PBEsol run on Ag2CdSnSe2Te2 (space group C2) (remark: without LO-TO splitting) finished: highest zone-center phonon frequency = 211 cm⁻¹
LDA run on lithium gallium sulfide (space group I-42d) (remark: without LO-TO splitting) finished: highest zone-center phonon frequency = 405 cm⁻¹
PET-OMat-S (machine-learned potential) run on Fe10CoPt (space group P-1) (remark: without LO-TO splitting) finished: highest zone-center phonon frequency = 306 cm⁻¹
PBEsol run on Nb2BiN6 (space group C2/m) (remark: without LO-TO splitting) finished: highest zone-center phonon frequency = 702 cm⁻¹
PBEsol run on CsAgPdSe2 (space group Imm2) (remark: without LO-TO splitting) finished: highest zone-center phonon frequency = 239 cm⁻¹
MACE-MPA-0+D3(BJ) (machine-learned potential) run on HfPt2S6 (space group P-31m) (remark: without LO-TO splitting) finished: highest zone-center phonon frequency = 342 cm⁻¹
LDA run on CoPdAs (space group F-43m) (remark: without LO-TO splitting) finished: highest zone-center phonon frequency = 251 cm⁻¹
HSE06 run on CoAgSb6 (space group R-3) (remark: without LO-TO splitting) finished: highest zone-center phonon frequency = 227 cm⁻¹